## otherwise passivated Si(110):H surface, reaction SnH3* + H* → SnH2* + H2(g) (elimination from an adsorbed fragment; the group's H leaves with the other site's H) at two bonded surface atoms (Si-SnH3 and Si-H), 1.25 nm² cell
transition-state theory on HSE06-D3(BJ)//r²SCAN+rVV10 with a CCSD(T) cluster correction results
remark: not checked against measurements
decadic logarithm of the unimolecular rate constant in s⁻¹ for barrier crossing at 400 °C: -3.1
decadic logarithm of the unimolecular rate constant in s⁻¹ for barrier crossing at 600 °C: 0.7
decadic logarithm of the unimolecular rate constant in s⁻¹ for barrier crossing at 800 °C: 3.0
decadic logarithm of the unimolecular rate constant in s⁻¹ for barrier crossing at 1000 °C: 4.7

## hydroxylated α-Al2O3(0001), with 15.3 bridging OH per nm², reaction O-H* + O-Zr(OH)3* → (O)2Zr(OH)2* + H2O (condensation; following O-H* + ZrCl4 → O-ZrCl3* + HCl and then O-ZrCl3* + H2O → O-ZrCl2(OH)* + HCl and then O-ZrCl2(OH)* + H2O → O-ZrCl(OH)2* + HCl and then O-ZrCl(OH)2* + H2O → O-Zr(OH)3* + HCl; the grafted Zr is bonded to one O and two OH of the surface), 1.37 nm² cell
transition-state theory on RPBE//r²SCAN+rVV10 results
remark: not checked against measurements; the products lie above the transition state
decadic logarithm of the unimolecular rate constant in s⁻¹ for barrier crossing at 100 °C: 4.4
decadic logarithm of the unimolecular rate constant in s⁻¹ for barrier crossing at 200 °C: 6.3
decadic logarithm of the unimolecular rate constant in s⁻¹ for barrier crossing at 300 °C: 7.5
decadic logarithm of the unimolecular rate constant in s⁻¹ for barrier crossing at 400 °C: 8.4

## clean GaP(001) with the (2×4) mixed-dimer reconstruction, reaction Ga(C2H5)3(g) → Ga(C2H5)2* + C2H5* (dissociative adsorption; Ga(C2H5)2 goes to the P atom and C2H5 to the Ga atom) at the two atoms of one dimer (bare Ga and bare P), 2.36 nm² cell
transition-state theory on r²SCAN+rVV10 results
remark: this method missed its lab check on barriers
log k (base 10, s⁻¹) referenced to the adsorbed state, T = 400 °C: 10.0
log k (base 10, s⁻¹) referenced to the adsorbed state, T = 550 °C: 10.6
log k (base 10, s⁻¹) referenced to the adsorbed state, T = 700 °C: 11.0

## SiO2(101) (α-cristobalite, 4.9 single silanols/nm²), reaction O-Ga(NMe2)2* + H2O → O-Ga(NMe2)(OH)* + HNMe2 (co-reactant's ligand exchange; following O-H* + Ga(NMe2)3 → O-Ga(NMe2)2* + HNMe2; the grafted Ga is bonded to one O and one OH of the surface), 1.63 nm² cell
transition-state theory on RPBE//r²SCAN+rVV10 results
remark: r2SCAN+rVV10 missed its lab check on barriers; a barrierless path may exist
decadic logarithm of the unimolecular rate constant (s⁻¹) for reaction of the adsorbed complex at 100 °C: 11.6
decadic logarithm of the unimolecular rate constant (s⁻¹) for reaction of the adsorbed complex at 200 °C: 11.8
decadic logarithm of the unimolecular rate constant (s⁻¹) for reaction of the adsorbed complex at 300 °C: 12.0
decadic logarithm of the unimolecular rate constant (s⁻¹) for reaction of the adsorbed complex at 400 °C: 12.1

## hydroxylated m-HfO2(-111) (2.3 terminal OH nm⁻², 2.3 bridging OH nm⁻²), reaction O-H* + HfCl4 → O-HfCl3* + HCl (first ligand exchange), 1.31 nm² cell
transition-state theory on ωB97M-V//r²SCAN+rVV10 results
remark: r2SCAN+rVV10 missed its lab check on barriers; other bonds change too
log k (base 10, s⁻¹) referenced to the adsorbed state, T = 100 °C: -2.5
log k (base 10, s⁻¹) referenced to the adsorbed state, T = 200 °C: 0.7
log k (base 10, s⁻¹) referenced to the adsorbed state, T = 300 °C: 2.8
log k (base 10, s⁻¹) referenced to the adsorbed state, T = 400 °C: 4.3

## (110) surface of α-PdCl2, ligand transfer Cl* + Zn(C2H5)2 → C2H5* + ZnCl(C2H5), which hands C2H5 to a top Pd atom (originally bonded to 4 Cl), 1.55 nm² cell
transition-state theory on r²SCAN+rVV10 results
remark: this method missed its lab check on barriers
common logarithm of the elementary-step rate constant in s⁻¹ at 150 °C, referenced to the adsorbed state: 4.2
common logarithm of the elementary-step rate constant in s⁻¹ at 250 °C, referenced to the adsorbed state: 5.8
common logarithm of the elementary-step rate constant in s⁻¹ at 350 °C, referenced to the adsorbed state: 6.9

## ZnF2(110) with one added ZnF2 unit, ligand transfer F* + AlCl(CH3)2 → Cl* + AlF(CH3)2, which hands Cl to the added Zn atom (originally bonded to 5 F), 1.65 nm² cell
transition-state theory on RPBE//r²SCAN+rVV10 results
remark: r2SCAN+rVV10 missed its lab check on barriers; a higher saddle may lie on the way; the products lie above the transition state
common logarithm of the elementary-step rate constant in s⁻¹ at 150 °C, referenced to the adsorbed state: 12.0

## otherwise bare Ge(001)-(2×1), reaction F* + H* → HF(g) (recombinative desorption) at facing atoms of two dimer rows (Ge-F and Sn-H), 2.56 nm² cell
transition-state theory on r²SCAN+rVV10 results
remark: this method missed its lab check on barriers
common logarithm of the reaction rate constant over the barrier (s⁻¹) at T = 300 °C: 0.9
common logarithm of the reaction rate constant over the barrier (s⁻¹) at T = 400 °C: 2.7
common logarithm of the reaction rate constant over the barrier (s⁻¹) at T = 500 °C: 4.1

## MgCl2(10-14) facet, ligand transfer Cl* + Hdmae → dmae* + HCl (dmae = 2-dimethylaminoethoxide), which hands dmae to a top Mg atom (originally bonded to 5 Cl), 1.56 nm² cell
transition-state theory on RPBE//r²SCAN+rVV10 results
remark: r2SCAN+rVV10 missed its lab check on barriers; a lower path may exist
common logarithm of the elementary-step rate constant in s⁻¹ at 150 °C, referenced to the adsorbed state: 0.9
common logarithm of the elementary-step rate constant in s⁻¹ at 250 °C, referenced to the adsorbed state: 3.1
common logarithm of the elementary-step rate constant in s⁻¹ at 350 °C, referenced to the adsorbed state: 4.7

## amorphous Si3N4 with 4.3 NH2 and 4.3 NH per nm², etch step (*N)SiF3 + HCl(g) → *NH + SiClF3(g) (HCl breaking the last Si-N back bond; once the site has reacted with 2 HF), at the Si that starts bonded to F at 1.58, F at 1.58, F at 1.58 and N at 1.67 Å, whose 1.67 Å bond breaks, 1.16 nm² cell
transition-state theory on r²SCAN+rVV10 results
remark: this method missed its lab check on barriers; a higher saddle may lie on the way; a proton is already shared or passed in the adsorbed state; its edge-sharing tetrahedra may be unusually reactive; one patch of a glass that a learned potential made; one site of one small amorphous model; the surface is metastable, as it has a lower form
decadic logarithm of the barrier-crossing rate constant in s⁻¹ from the adsorbed state at 25 °C: -11.2
decadic logarithm of the barrier-crossing rate constant in s⁻¹ from the adsorbed state at 250 °C: -1.1
decadic logarithm of the barrier-crossing rate constant in s⁻¹ from the adsorbed state at 600 °C: 4.3

## otherwise adsorbate-free Si(001)-(2×1) capped by one monolayer of Ge, reaction Ge2H5* → GeH2* + GeH3* (decomposition of an adsorbed fragment; the group's GeH3 moves to a surface Ge atom that is three or more bonds from its site, and its Ge atom bonds to a surface Ge atom that is bonded to its site) at the two atoms of one dimer (Ge-Ge2H5 and Ge-H), 2.36 nm² cell
transition-state theory on r²SCAN+rVV10 results
remark: this method missed its lab check on barriers; a lower path may exist; other bonds change too; the reference surface relaxed to a lower form
common logarithm of the reaction rate constant over the barrier (s⁻¹) at T = 400 °C: -3.3
common logarithm of the reaction rate constant over the barrier (s⁻¹) at T = 600 °C: 0.7

## clean AlSb(110), reaction GaCl3(g) → GaCl2* + Cl* (dissociative adsorption; GaCl2 goes to the Sb atom and Cl to the Al atom) at two bonded surface atoms (bare Al and bare Sb), 1.61 nm² cell
transition-state theory on RPBE//r²SCAN+rVV10 results
remark: r2SCAN+rVV10 missed its lab check on barriers; the saddle may be that of another motion
log k (base 10, s⁻¹) referenced to the adsorbed state, T = 400 °C: 10.9
log k (base 10, s⁻¹) referenced to the adsorbed state, T = 550 °C: 11.3
log k (base 10, s⁻¹) referenced to the adsorbed state, T = 700 °C: 11.6

## (010)-oriented β-Ga2O3 with a hydroxylated surface, 5.8 terminal and 5.8 bridge-bonded OH per nm², reaction O-GaEt2* + N2O → O-GaEt(OEt)* + N2 (oxidant's insertion; following O-H* + GaEt3 → O-GaEt2* + C2H6; the grafted Ga is bonded to one O and one OH of the surface), 1.37 nm² cell
transition-state theory on r²SCAN+rVV10 results
remark: not checked against measurements
log k (base 10, s⁻¹) referenced to the adsorbed state, T = 300 °C: -4.7
log k (base 10, s⁻¹) referenced to the adsorbed state, T = 400 °C: -2.1

## 2×1-reconstructed 3C-SiC(001) surface, otherwise fully H-terminated, reaction H(g) + CH3* → CH2* + H2(g) (abstraction by a radical) at a surface Si atom, a neighbouring Si bears H, 1.52 nm² cell
transition-state theory on r²SCAN+rVV10 results
remark: this method missed its lab check on barriers; a lower path may exist; the surface has already gained unpaired spins
log k (base 10, s⁻¹) referenced to the adsorbed state, T = 1100 °C: 11.8
log k (base 10, s⁻¹) referenced to the adsorbed state, T = 1350 °C: 12.2
log k (base 10, s⁻¹) referenced to the adsorbed state, T = 1600 °C: 12.5

## β-ZrF4 (-111) surface, ligand transfer F* + Zn(C2H5)2 → C2H5* + ZnF(C2H5), which hands C2H5 to a top Zr atom (originally bonded to 6 F), 1.80 nm² cell
transition-state theory on rev-vdW-DF2//r²SCAN+rVV10 results
remark: r2SCAN+rVV10 missed its lab check on barriers; a lower path may exist; the products lie above the transition state
common logarithm of the elementary-step rate constant in s⁻¹ at 150 °C, referenced to the adsorbed state: 4.8
common logarithm of the elementary-step rate constant in s⁻¹ at 250 °C, referenced to the adsorbed state: 5.9
common logarithm of the elementary-step rate constant in s⁻¹ at 350 °C, referenced to the adsorbed state: 6.7

## AlN(10-10) passivated with one NH2 group per top-layer Al and one H atom per top-layer N, reaction N-AlEt2* + NH2 → N-AlEt(CH2CH2)* + NH3 (hydrogen abstraction by a radical; following N-H* + AlEt3 → N-AlEt2* + C2H6; the grafted Al is bonded to one N and one NH2 of the surface), 0.93 nm² cell
transition-state theory on HSE06-D3(BJ)//r²SCAN+rVV10 results
remark: not checked against measurements
decadic logarithm of the unimolecular rate constant (s⁻¹) for reaction of the adsorbed complex at 300 °C: 10.8
decadic logarithm of the unimolecular rate constant (s⁻¹) for reaction of the adsorbed complex at 400 °C: 11.2